First-principles data

[DD-PBE0 on r2SCAN+rVV10 geometries] rock-salt phase of MgO, film orientation: (001), biaxial strain: -1%, SG: I4/mmm (remark: not checked against measurements): calculated band gap Eg = 8.25 eV
[transition-state theory on optB88-vdW//r2SCAN+rVV10] Mo (110), bare, reaction SiH2(NEt2)2 → C8H21N2Si* + H* (by C-H scission; SiH2(NEt2)2 = bis(diethylamino)silane), A = 1.12 nm², P = 10 Pa (remark: r2SCAN+rVV10 missed its lab check on sticking probabilities; crowded by its periodic images; with estimated vibrations): log10(net TOF / s⁻¹) at 150 °C, without competing reactions = 4.2, log10(net TOF / s⁻¹) at 250 °C, without competing reactions = 4.2, log10(net TOF / s⁻¹) at 350 °C, without competing reactions = 4.2, log10(net TOF / s⁻¹) at 450 °C, without competing reactions = 4.2
[r2SCAN] O at an interstitial site in low-density amorphous InGaZnO₄, ρ = 5.24 g cm⁻³, site hosting a peroxide (O₂²⁻) unit at defect charge 0, one O lying 2.14 and 2.15 Å from two In atoms, the other 2.04 Å from Zn and 2.28 Å from In (remark: a learned potential made the glass; not checked against measurements, and a related check on crystals missed; a single hole may be bound too weakly; one site in one model): trap depth Ec − Et (0/-1) = 0.79 eV, trap level Et − Ev (0/-1) = 0.56 eV
[PBEsol ΔSCF on r2SCAN+rVV10 geometries] bare AlN(10-10), O atom (bonded to H and O; donating an H bond to N) of intact adsorbed H2O2, coverage 1.08 per nm² (remark: its lab check passed, but had no case like this; at best metastable, as a reacted form is lower; less sure, as electrons probably drifted into a level that the hole pulls down): O 1s binding energy (referenced to the vacuum level of the adsorbate-free surface, calibrated to one measured line) = 537.16 eV
[DD-PBE0] oxygen interstitial (O_i) in amorphous In-Zn oxide with In:Zn = 1:3, at a site where it rests at charge 0 as a peroxide ion, with O bonded to Zn at 2.07 Å, In at 2.28 Å, In at 2.41 Å, and O bonded to Zn at 2.05 Å, Zn at 2.10 Å, In at 2.22 Å (remark: a learned potential made the glass; not checked against measurements, and a related check on crystals missed; a single hole may be bound too weakly; one site in one model): trap depth Ec − Et (-1/-2) = 1.10 eV, trap level Et − Ev (-1/-2) = 1.58 eV
[PBE0-D3(BJ)//ωB97X-D3(BJ)] gas-phase dissociative electron attachment e⁻ + IrMe(CO)3 → IrMe(CO)2⁻ + CO (remark: not checked against measurements): thermochemical threshold Eth(0 K) = 0.31 eV
[B3LYP-D4/C-PCM] third intermediate in the aqueous cleavage of the Si-O bond of SiF3-OB(OH)2 (a cluster model of borosilicate glass) by F⁻, 3 further explicit waters, etchant at 1 mol/L, associative path; at this point: adduct: length of the Si–O bond to the leaving group = 2.040 Å
[scalar-relativistic r2SCAN] isolated Zr⁰–Nb⁰ atom pair, lowest electronic state obtained, classical binary collision, repulsive part of the potential only, niobium on zirconium at rest, incident energy in the lab frame (remark: not checked against measurements): nuclear stopping cross-section εn at an incident energy of 202 eV = 463 eV Å², nuclear stopping cross-section εn at an incident energy of 606 eV = 918 eV Å², nuclear stopping cross-section εn at an incident energy of 2018 eV = 1710 eV Å², nuclear stopping cross-section εn at an incident energy of 6055 eV = 2660 eV Å²
[scalar-relativistic r2SCAN] isolated Cl⁰–Ar⁰ atom pair, lowest potential curve found, separated-atom asymptote set to zero (remark: not checked against measurements): pair interaction energy at an interatomic distance of 0.45 Å = 984.0 eV, pair interaction energy at an interatomic distance of 0.5 Å = 742.0 eV, pair interaction energy at an interatomic distance of 0.6 Å = 455.1 eV, pair interaction energy at an interatomic distance of 0.7 Å = 300.4 eV, pair interaction energy at an interatomic distance of 0.8 Å = 203.3 eV, pair interaction energy at an interatomic distance of 0.9 Å = 133.4 eV
[r2SCAN+rVV10] clean Si(001)-2x1, rebonded SB-stepped, reaction PH3(g) → PH2* + H* (dissociative adsorption) at the two atoms of the upper terrace's last dimer (bare Si and bare Si), 4.73 nm² surface cell (remark: a bare dimer is flat rather than buckled in some state; the steps were kept buckled, though a level form with spins is lower in some methods): d(P–Si) at the TS (bond formed) = 2.29 Å, d(H–Si) at the TS (bond formed) = 2.09 Å, transition-state interatomic distance of the P–H bond broken in the reaction = 1.56 Å, lower bound on the imaginary frequency of the transition state = 912 cm-1
[scalar-relativistic LDA] an isolated pair of neutral B and Os atoms, lowest electronic state found, classical scattering by the repulsive part of the potential, by centre-of-mass energy (remark: not checked against measurements): momentum-transfer cross section at 100 eV = 2.45 Å², momentum-transfer cross section at 300 eV = 1.47 Å², momentum-transfer cross section at 1000 eV = 0.718 Å², momentum-transfer cross section at 3000 eV = 0.330 Å²
[PBEsol] β-Si₃N₄(0001) with surface densities of 6.0 nm⁻² for NH₂ and 6.0 nm⁻² for NH, band of the symmetric N-H stretch of weakly hydrogen-bonded NH2 bonded to Si (2 modes per cell) at the reacting site after the step Mo(CO)6 → Mo(CO)5* + CO, cell area 1.5 nm² (remark: such values missed their lab check in r2SCAN+rVV10; the product may have lower forms): mean harmonic wavenumber weighted by IR intensity = 3392 cm-1
[r2SCAN+rVV10] polar orthorhombic (Pca21) Hf0.5Zr0.5O2 with Ba on 3.12% of the cation sites and compensating vacancies on 1.56% of the O sites, (111) film at -1% biaxial strain, one quasi-random Zr16Hf15BaO63 cell: cell volume normalized per cation site = 33.40 Å3, average anion off-centering along the polar direction, relative to the fluorite sites = 0.298 Å, average in-plane stress (positive = tensile, negative = compressive) = -4.1 GPa
[rev-vdW-DF2 on r2SCAN+rVV10 geometries] amorphous Hf2Si2O5N2, reaction Si-N + NH3 → Si-NH2 + H-N of one molecule with one Si-N bond, at one 1.78 Å bond picked for a low transition state, with the attacked Si bonded to 2 O and 2 N, and the leaving N to 1 Si and 3 Hf at angles of 98°, 112° and 136° to the bond (remark: barely checked against measurements; a learned potential made the glass; probably about 0.2 eV too low, to judge by coupled cluster on molecules; the search is unsure in glasses with a metal; the highest of 2 saddles; a higher saddle may lie on the way): relative TS energy ΔETS (w.r.t. the gas-phase reactant and guest-free glass) = -0.01 eV
[ωB97X-D3(BJ)] gas-phase reaction WCl5 + Si(OH)(OSiH3)3 → W(OH)Cl4 + SiCl(OSiH3)3, second reactant: a molecular model of a lone silanol; surface modeled: silica: molar activation entropy from infinitely separated reactants along the doublet reaction path at 1 bar and 298 K = -234.8 J/(mol K), zero-point energy correction to the activation enthalpy from separated reactants (doublet pathway) = 7.1 kJ mol⁻¹
[PBE0-D3(BJ)/SMD//B3LYP-D4] reaction of H₃O⁺(aq) with the SiCN model cluster Si(CH₂SiH₃)(OH)₂-NHSiH₃ that hydrolyzes the Si–N bond, plus 3 explicit H2O, etchant conc. 1 M, proceeding associatively (remark: this method missed its lab check; ωB97M-V's Si-N barriers are far below those from measured etch rates): free energy of activation ΔG_act (25 °C, max. rise from reactants or any prior minimum) = 42.9 kJ mol⁻¹, per-bond log10 TST rate (rate in s⁻¹) for 1 M etchant at T = 25 °C = 5.3
[PBEsol (partly with r2SCAN force constants) + T-matrix and Boltzmann transport] 3C-SiC [F-43m], interstitial Cu, charge +1, no free-carrier scattering, 1e20 defects/cm³, 300 K, relaxation-time approximation (remark: the same calculation in r2SCAN missed its lab check on dopants that give free carriers; the defect's scattering is probably a little low; may not be converged in the phonon mesh): frequency below which phonons contribute 50% of κL = 2.7 THz, phonon MFP at 50% thermal conductivity accumulation = 810 nm
[transition-state theory on ωB97M-V//r2SCAN+rVV10] hydroxylated monoclinic ZrO2(-111), with 4.5 bridging OH per nm², reaction MoO2Cl2 → MoO2Cl* + Cl*, 1.33 nm² cell, gas at 10 Pa (remark: r2SCAN+rVV10 missed its lab check on sticking probabilities; includes a rearrangement of the surface; other bonds change too; with estimated vibrations): log10[k(250 °C)/s⁻¹] for the adsorbed precursor state reacting = 7.0
[LDA] perovskite CaTiO₃:Y,Al (6 Y_Ca + 6 Al_Ti per 8 f.u.), one quasi-random atomic arrangement, vanishing stress tensor, symmetry Pm, pseudo-cubic axes a, b, c from shortest to longest (remark: not checked against measurements): a = 3.679 Å, b = 3.700 Å, c-axis lattice constant = 3.707 Å, formula-unit volume = 50.44 Å3
[HSE06-D3(BJ)//r2SCAN+rVV10] hydroxylated α-cristobalite SiO₂(101) with 4.9 single silanols per nm², etch step (*O)3Si(OH) + HF(g) + HF(g) → (*O)2SiF(OH) + *OH + HF(g) (HF breaking the Si-O back bond, with a second HF as the proton's relay), 1.63 nm² surface cell (remark: not checked against measurements; a better way to the gas may need less): E_des of the gaseous product = 0.55 eV
[rev-vdW-DF2//r2SCAN+rVV10] bare Cu(111), reaction [C4H9S]* + SiH2I2 → I* + [C4H9S]SiH2I* at a full inhibitor layer of butanethiol (bound by BuSH → C4H9S* + ½ H2; 6.1 per nm²), 1.48 nm² cell (remark: not checked against measurements; a product has no bond to the surface, and might desorb): reaction energy from the separated reactants to the adsorbed products = 0.42 eV
[ωB97M-V//ωB97X-D3(BJ)] the gas-phase dissociation RuOF⁺ → RuF⁺ + O (remark: not checked against measurements): fragmentation energy at 0 K = 4.09 eV
[RPBE on r2SCAN geometries] Al substituting for W in amorphous W₆₄B₂₀N₁₆, averaged over sites (remark: not checked against measurements; a learned potential made the glass; other atoms move most in some hops; some hops don't start from their lowest state; sites were chosen for an easy hop of the host's atom): barrier to jump into a neighbouring W vacancy = 0.07 eV, vacancy-hop activation energy relative to W self-diffusion (migration barrier difference minus binding energy) = -0.82 eV
[HSE06 on r2SCAN geometries] amorphous InGaO_x (In/Ga = 1/5), O atom (bonded to 2 Ga; to 3 Ga without the defect; 3.50 Å from the defect) at interstitial H (charge +1; as a hydroxyl; nearest metals Ga at 2.3 Å, Ga at 2.4 Å, Ga at 2.5 Å, Ga at 2.8 Å and Ga at 3.4 Å) (remark: such values missed their lab check; a learned potential made the glass; includes a lasting rearrangement of the glass; the sign means little, as η is near 1): nuclear quadrupole coupling constant C_Q of ¹⁷O = 4.79 MHz